First-principles data

We ran DFT (r2SCAN) on TaGeSi in P3212 and found that its intraband plasma frequency is 3.66 eV, its Fermi velocity vF (rms) is 4.32 ×10⁵ m/s, its resistivity–mean free path product (ρλ) is 18.0 ×10⁻¹⁶ Ω m², its plasma frequency along the direction where it is lowest is 3.47 eV, its maximum plasma energy ħω_p is 4.03 eV and its resistivity–mean free path product along the best axis is 17.9 ×10⁻¹⁶ Ω m².
We ran DFT (r2SCAN) on PdNi8Co2 in C2/m and found that its intraband plasma frequency is 5.52 eV, its Fermi velocity vF (rms) is 3.63 ×10⁵ m/s, its resistivity–mean free path product (ρλ) is 8.42 ×10⁻¹⁶ Ω m², its plasma frequency along the direction where it is lowest is 5.27 eV, its maximum plasma energy ħω_p is 5.86 eV and its resistivity–mean free path product along the best axis is 7.84 ×10⁻¹⁶ Ω m².
When Sc4GeCBi in Cmcm is calculated with DFT (r2SCAN), the intraband plasma frequency is 2.18 eV, the Fermi velocity vF (rms) is 2.29 ×10⁵ m/s, the resistivity–mean free path product (ρλ) is 25.7 ×10⁻¹⁶ Ω m², the plasma frequency along the direction where it is lowest is 2.08 eV, the maximum plasma energy ħω_p is 2.25 eV and the resistivity–mean free path product along the best axis is 24.1 ×10⁻¹⁶ Ω m².
When In2IrMg8 in Immm is calculated with DFT (r2SCAN), the intraband plasma frequency is 5.05 eV, the Fermi velocity vF (rms) is 8.23 ×10⁵ m/s, the resistivity–mean free path product (ρλ) is 16.6 ×10⁻¹⁶ Ω m², the plasma frequency along the direction where it is lowest is 4.88 eV, the maximum plasma energy ħω_p is 5.22 eV and the resistivity–mean free path product along the best axis is 15.5 ×10⁻¹⁶ Ω m².
When Ti13S24 in P-1 is calculated with DFT (r2SCAN), the intraband plasma frequency is 1.35 eV, the Fermi velocity vF (rms) is 1.83 ×10⁵ m/s, the resistivity–mean free path product (ρλ) is 53.4 ×10⁻¹⁶ Ω m², the plasma frequency along the direction where it is lowest is 0.68 eV, the maximum plasma energy ħω_p is 1.72 eV and the resistivity–mean free path product along the best axis is 33.6 ×10⁻¹⁶ Ω m².
When In2MgCa3 in P4/mmm is calculated with DFT (r2SCAN), the intraband plasma frequency is 5.14 eV, the Fermi velocity vF (rms) is 7.44 ×10⁵ m/s, the resistivity–mean free path product (ρλ) is 14.6 ×10⁻¹⁶ Ω m², the plasma frequency along the direction where it is lowest is 5.09 eV, the maximum plasma energy ħω_p is 5.16 eV and the resistivity–mean free path product along the best axis is 14.5 ×10⁻¹⁶ Ω m².
When Sn5AgAs4 in I4/mmm is calculated with DFT (r2SCAN), the intraband plasma frequency is 7.08 eV, the Fermi velocity vF (rms) is 11.5 ×10⁵ m/s, the resistivity–mean free path product (ρλ) is 11.7 ×10⁻¹⁶ Ω m², the plasma frequency along the direction where it is lowest is 4.28 eV, the maximum plasma energy ħω_p is 8.13 eV and the resistivity–mean free path product along the best axis is 9.15 ×10⁻¹⁶ Ω m².
When C40 VGe2 is calculated with DFT (r2SCAN), the intraband plasma frequency is 2.78 eV, the Fermi velocity vF (rms) is 3.45 ×10⁵ m/s, the resistivity–mean free path product (ρλ) is 26.1 ×10⁻¹⁶ Ω m², the plasma frequency along the direction where it is lowest is 2.64 eV, the maximum plasma energy ħω_p is 3.03 eV and the resistivity–mean free path product along the best axis is 23.9 ×10⁻¹⁶ Ω m².
We ran DFT (r2SCAN) on InAuHf4C2 in P-6m2 and found that its intraband plasma frequency is 3.93 eV, its Fermi velocity vF (rms) is 3.98 ×10⁵ m/s, its resistivity–mean free path product (ρλ) is 14.3 ×10⁻¹⁶ Ω m², its plasma frequency along the direction where it is lowest is 2.28 eV, its maximum plasma energy ħω_p is 4.53 eV and its resistivity–mean free path product along the best axis is 10.9 ×10⁻¹⁶ Ω m².
We ran DFT (r2SCAN) on Ni6WTa in Pmm2 and found that its intraband plasma frequency is 3.28 eV, its Fermi velocity vF (rms) is 2.96 ×10⁵ m/s, its resistivity–mean free path product (ρλ) is 14.7 ×10⁻¹⁶ Ω m², its plasma frequency along the direction where it is lowest is 2.41 eV, its maximum plasma energy ħω_p is 4.24 eV and its resistivity–mean free path product along the best axis is 9.15 ×10⁻¹⁶ Ω m².
When Ir4CaP3 in P4/mmm is calculated with DFT (r2SCAN), the intraband plasma frequency is 3.81 eV, the Fermi velocity vF (rms) is 6.39 ×10⁵ m/s, the resistivity–mean free path product (ρλ) is 22.7 ×10⁻¹⁶ Ω m², the plasma frequency along the direction where it is lowest is 3.35 eV, the maximum plasma energy ħω_p is 4.02 eV and the resistivity–mean free path product along the best axis is 20.2 ×10⁻¹⁶ Ω m².
When CuPtHfSc in F-43m is calculated with DFT (r2SCAN), the intraband plasma frequency is 3.94 eV, the Fermi velocity vF (rms) is 4.05 ×10⁵ m/s and the resistivity–mean free path product (ρλ) is 13.3 ×10⁻¹⁶ Ω m².
We ran DFT (r2SCAN) on V12PtSi3 in Pmmm and found that its intraband plasma frequency is 2.34 eV, its Fermi velocity vF (rms) is 1.68 ×10⁵ m/s, its resistivity–mean free path product (ρλ) is 17.1 ×10⁻¹⁶ Ω m², its plasma frequency along the direction where it is lowest is 2.24 eV, its maximum plasma energy ħω_p is 2.44 eV and its resistivity–mean free path product along the best axis is 16.8 ×10⁻¹⁶ Ω m².
When NiAu2Sn4 in R-3m is calculated with DFT (r2SCAN), the intraband plasma frequency is 5.74 eV, the Fermi velocity vF (rms) is 7.62 ×10⁵ m/s, the resistivity–mean free path product (ρλ) is 12.4 ×10⁻¹⁶ Ω m², the plasma frequency along the direction where it is lowest is 5.04 eV, the maximum plasma energy ħω_p is 6.06 eV and the resistivity–mean free path product along the best axis is 11.0 ×10⁻¹⁶ Ω m².
We ran DFT (r2SCAN) on RuTi2Ge2 in P4/mbm and found that its intraband plasma frequency is 2.41 eV, its Fermi velocity vF (rms) is 2.79 ×10⁵ m/s, its resistivity–mean free path product (ρλ) is 24.8 ×10⁻¹⁶ Ω m², its plasma frequency along the direction where it is lowest is 2.05 eV, its maximum plasma energy ħω_p is 2.99 eV and its resistivity–mean free path product along the best axis is 16.7 ×10⁻¹⁶ Ω m².
We ran r2SCAN+rVV10 on Cu2AsTe4 in P-42m and found that its intraband plasma frequency is 2.90 eV, its Fermi velocity vF (rms) is 4.11 ×10⁵ m/s, its resistivity–mean free path product (ρλ) is 24.8 ×10⁻¹⁶ Ω m², its plasma frequency along the direction where it is lowest is 2.61 eV, its maximum plasma energy ħω_p is 3.04 eV and its resistivity–mean free path product along the best axis is 23.3 ×10⁻¹⁶ Ω m².
When Ni2Ge3 in Pnma is calculated with DFT (r2SCAN), the intraband plasma frequency is 3.90 eV, the Fermi velocity vF (rms) is 6.42 ×10⁵ m/s, the resistivity–mean free path product (ρλ) is 21.5 ×10⁻¹⁶ Ω m², the plasma frequency along the direction where it is lowest is 1.91 eV, the maximum plasma energy ħω_p is 5.04 eV and the resistivity–mean free path product along the best axis is 12.6 ×10⁻¹⁶ Ω m².
When Co8Si in I4/mmm is calculated with DFT (r2SCAN), the intraband plasma frequency is 5.23 eV, the Fermi velocity vF (rms) is 4.21 ×10⁵ m/s, the resistivity–mean free path product (ρλ) is 10.4 ×10⁻¹⁶ Ω m², the plasma frequency along the direction where it is lowest is 4.97 eV, the maximum plasma energy ħω_p is 5.73 eV and the resistivity–mean free path product along the best axis is 7.90 ×10⁻¹⁶ Ω m².
We ran DFT (r2SCAN) on La3O2N in Fddd and found that its intraband plasma frequency is 4.92 eV, its Fermi velocity vF (rms) is 6.89 ×10⁵ m/s, its resistivity–mean free path product (ρλ) is 14.8 ×10⁻¹⁶ Ω m², its plasma frequency along the direction where it is lowest is 4.89 eV, its maximum plasma energy ħω_p is 4.95 eV and its resistivity–mean free path product along the best axis is 14.5 ×10⁻¹⁶ Ω m².
We ran DFT (r2SCAN) on Hf3PdAl3 in Cmcm and found that its intraband plasma frequency is 3.93 eV, its Fermi velocity vF (rms) is 4.68 ×10⁵ m/s, its resistivity–mean free path product (ρλ) is 15.5 ×10⁻¹⁶ Ω m², its plasma frequency along the direction where it is lowest is 2.45 eV, its maximum plasma energy ħω_p is 5.68 eV and its resistivity–mean free path product along the best axis is 7.60 ×10⁻¹⁶ Ω m².
When ZnBe2Zr2 in Cmmm is calculated with DFT (r2SCAN), the intraband plasma frequency is 3.83 eV, the Fermi velocity vF (rms) is 4.22 ×10⁵ m/s, the resistivity–mean free path product (ρλ) is 14.5 ×10⁻¹⁶ Ω m², the plasma frequency along the direction where it is lowest is 3.67 eV, the maximum plasma energy ħω_p is 4.02 eV and the resistivity–mean free path product along the best axis is 13.8 ×10⁻¹⁶ Ω m².
We ran DFT (r2SCAN) on Sc3Zr2Zn3 in Immm and found that its intraband plasma frequency is 3.11 eV, its Fermi velocity vF (rms) is 3.39 ×10⁵ m/s, its resistivity–mean free path product (ρλ) is 18.2 ×10⁻¹⁶ Ω m², its plasma frequency along the direction where it is lowest is 2.53 eV, its maximum plasma energy ħω_p is 3.90 eV and its resistivity–mean free path product along the best axis is 12.1 ×10⁻¹⁶ Ω m².
When Au2SbSe in Cm is calculated with DFT (r2SCAN), the intraband plasma frequency is 3.81 eV, the Fermi velocity vF (rms) is 6.92 ×10⁵ m/s, the resistivity–mean free path product (ρλ) is 25.6 ×10⁻¹⁶ Ω m², the plasma frequency along the direction where it is lowest is 1.57 eV, the maximum plasma energy ħω_p is 5.41 eV and the resistivity–mean free path product along the best axis is 13.6 ×10⁻¹⁶ Ω m².
When Sr3Fe2GeO9 in P-3m1 is calculated with r2SCAN+U, the intraband plasma frequency is 1.82 eV, the Fermi velocity vF (rms) is 2.67 ×10⁵ m/s, the resistivity–mean free path product (ρλ) is 49.8 ×10⁻¹⁶ Ω m², the plasma frequency along the direction where it is lowest is 1.73 eV, the maximum plasma energy ħω_p is 1.86 eV and the resistivity–mean free path product along the best axis is 48.9 ×10⁻¹⁶ Ω m².
When Pt5Sc6Ge in P2/m is calculated with DFT (r2SCAN), the intraband plasma frequency is 4.40 eV, the Fermi velocity vF (rms) is 5.08 ×10⁵ m/s, the resistivity–mean free path product (ρλ) is 14.0 ×10⁻¹⁶ Ω m², the plasma frequency along the direction where it is lowest is 3.59 eV, the maximum plasma energy ħω_p is 5.41 eV and the resistivity–mean free path product along the best axis is 10.0 ×10⁻¹⁶ Ω m².
When Zr2Si in I4/mmm is calculated with DFT (r2SCAN), the intraband plasma frequency is 4.26 eV, the Fermi velocity vF (rms) is 5.03 ×10⁵ m/s, the resistivity–mean free path product (ρλ) is 14.1 ×10⁻¹⁶ Ω m², the plasma frequency along the direction where it is lowest is 3.65 eV, the maximum plasma energy ħω_p is 4.53 eV and the resistivity–mean free path product along the best axis is 12.7 ×10⁻¹⁶ Ω m².
We ran DFT (r2SCAN) on RuBa3N3 in Cmcm and found that its intraband plasma frequency is 0.49 eV, its Fermi velocity vF (rms) is 1.24 ×10⁵ m/s, its resistivity–mean free path product (ρλ) is 295 ×10⁻¹⁶ Ω m², its plasma frequency along the direction where it is lowest is 0.42 eV, its maximum plasma energy ħω_p is 0.56 eV and its resistivity–mean free path product along the best axis is 240 ×10⁻¹⁶ Ω m².
We ran DFT (r2SCAN) on NiAuAl2 in P4/mmm and found that its intraband plasma frequency is 7.12 eV, its Fermi velocity vF (rms) is 10.9 ×10⁵ m/s, its resistivity–mean free path product (ρλ) is 11.0 ×10⁻¹⁶ Ω m², its plasma frequency along the direction where it is lowest is 6.92 eV, its maximum plasma energy ħω_p is 7.21 eV and its resistivity–mean free path product along the best axis is 10.5 ×10⁻¹⁶ Ω m².
When Zr3CTe in Cmcm is calculated with DFT (r2SCAN), the intraband plasma frequency is 2.56 eV, the Fermi velocity vF (rms) is 4.13 ×10⁵ m/s, the resistivity–mean free path product (ρλ) is 32.2 ×10⁻¹⁶ Ω m², the plasma frequency along the direction where it is lowest is 1.99 eV, the maximum plasma energy ħω_p is 2.90 eV and the resistivity–mean free path product along the best axis is 24.7 ×10⁻¹⁶ Ω m².
When Sm7Li8Ge10 in Cmmm is calculated with DFT (r2SCAN), the intraband plasma frequency is 1.92 eV, the Fermi velocity vF (rms) is 4.33 ×10⁵ m/s, the resistivity–mean free path product (ρλ) is 62.4 ×10⁻¹⁶ Ω m², the plasma frequency along the direction where it is lowest is 1.16 eV, the maximum plasma energy ħω_p is 2.51 eV and the resistivity–mean free path product along the best axis is 39.2 ×10⁻¹⁶ Ω m².
We ran DFT (r2SCAN) on BaNiS2 in P4/nmm and found that its intraband plasma frequency is 1.46 eV, its Fermi velocity vF (rms) is 2.43 ×10⁵ m/s, its resistivity–mean free path product (ρλ) is 60.1 ×10⁻¹⁶ Ω m², its plasma frequency along the direction where it is lowest is 0.85 eV, its maximum plasma energy ħω_p is 1.68 eV and its resistivity–mean free path product along the best axis is 47.9 ×10⁻¹⁶ Ω m².
We ran DFT (r2SCAN) on Al5TiZr6 in Immm and found that its intraband plasma frequency is 2.16 eV, its Fermi velocity vF (rms) is 2.28 ×10⁵ m/s, its resistivity–mean free path product (ρλ) is 25.8 ×10⁻¹⁶ Ω m², its plasma frequency along the direction where it is lowest is 1.77 eV, its maximum plasma energy ħω_p is 2.43 eV and its resistivity–mean free path product along the best axis is 21.5 ×10⁻¹⁶ Ω m².